Computed values

crystal & symmetry & functional & result \\
\hline
tetragonal La2NbRh4As3 & No. 115 & DFT (r2SCAN) & Nb NQCC (absolute value) 13.5 MHz; Nb NQR frequency ν_NQR (highest line) 2.26 MHz \\
orthorhombic Ca2Co2AlC & No. 71 & DFT (r2SCAN) & Co NQCC (absolute value) 41.1 MHz; Co NQR frequency ν_NQR (highest line) 7.95 MHz; zz component of the Al electric-field-gradient tensor in its principal axis system -5.03 ×10²¹ V/m²; asymmetry parameter of the electric field gradient at Al 0.58; Al NQCC (absolute value) 17.8 MHz; Al NQR frequency ν_NQR (highest line) 5.05 MHz \\
alpha-BaZr(PO4)2 & C2/m & DFT (r2SCAN) & Zr NQCC (absolute value) 30.3 MHz; Zr NQR frequency ν_NQR (highest line) 8.87 MHz; zz component of the P electric-field-gradient tensor in its principal axis system -2.90 ×10²¹ V/m²; asymmetry parameter of the electric field gradient at P 0.02 \\
Nb2RuSi2 & P4/mbm & DFT (r2SCAN) & Ru NQCC (absolute value) 7.26 MHz; Ru NQR frequency ν_NQR (highest line) 2.18 MHz; zz component of the Si electric-field-gradient tensor in its principal axis system 2.72 ×10²¹ V/m²; asymmetry parameter of the electric field gradient at Si 0.67 \\